Simulation summary

| Crystal | Case | Theory | Shortest Cl-Mo distance from the solute [Å] | Bader charge of the Cl solute [e] | Voronoi volume of the Cl solute [Å³] |
|---|---|---|---|---|---|
| Cl solute at the Σ5(210)[001] STGB in bcc Mo | solute at its minimum-energy site, area per solute 0.89 nm² | r²SCAN | 2.43 | -0.88 | 15.7 |